bare Ru(0001) surface versus a methylated amorphous SiO$_{2}$ surface used to model SiOCH, with 2.8 Si-CH$_{3}$ and 1.4 OH per nm², initial uptake of RuO4 after the inhibitor N,N-dimethylaniline (100 Pa; a layer with a one-molecule gap in each cell wherever it stays), P$_{prec}$ = 10 Pa / transition-state theory on r2SCAN+rVV10 (no better than guessing on published processes) (remark: this method missed its lab check on sticking probabilities; first steps on ideal surfaces, not a film's selectivity; one patch of a glass that a learned potential made; the slab may have a lower form; this approach missed its lab check on selectivity; uptake on Ru(0001) may be too high; uptake on SiOCH may be too low) / log10 of the uptake rate on Ru(0001) over that on SiOCH (150 °C): 13.2 / log10 of the uptake rate on Ru(0001) over that on SiOCH (250 °C): 11.5 / log10 of the uptake rate on Ru(0001) over that on SiOCH (350 °C): 10.2